Simulation summary

Compound	Symmetry	Case	Functional	Remark	Result
monoclinic Rb<sub>2</sub>CaThO<sub>4</sub>	P2/m	+2.4% biaxial strain in the (010) plane	r²SCAN	-	volume per atom 19.1 Å^3/atom
orthorhombic ordered SnS<sub>1.5</sub>Se<sub>0.5</sub>	Ima2	-1% biaxial strain in the (001) plane	PBEsol	-	lowest q = 0 optical phonon frequency ν<sub>opt</sub> (minus sign if imaginary) 52.53 cm-1; direction-averaged lattice contribution to the thermal conductivity at 300 K 4.964 W/(m·K); isotopically pure lattice thermal conductivity κ<sub>pure</sub> at 300 K, averaged over x, y and z 5.034 W/(m·K)
MgZn2CdTe4	Pm	-	HSE06	-	calculated bandgap 2.15 eV
orthorhombic Sc<sub>3</sub>InGaN<sub>5</sub>	Imm2	-	r²SCAN	-	lowest q = 0 optical phonon frequency ν<sub>opt</sub> (minus sign if imaginary) -75.96 cm-1
Ta2Ti3VC3	P3m1	-	r²SCAN	-	density of states within about 0.2 eV of the Fermi energy 0.732 states/eV per atom
monoclinic InMoO<sub>4</sub>F	C2/m	-1.5% uniaxial strain along [001]	PET-OMat-S (machine-learned potential)	-	volume per atom 17.9 Å^3/atom
hexagonal Ru<sub>2</sub>Co	P6<sub>3</sub>/mmc	-	SevenNet-l3i5 (machine-learned potential)	without LO-TO splitting	highest-frequency Γ mode without LO–TO splitting 235 cm-1
HfMnCu3Zn	R3m	-	HSE06	not the ground state	volume per atom 14.8 Å^3/atom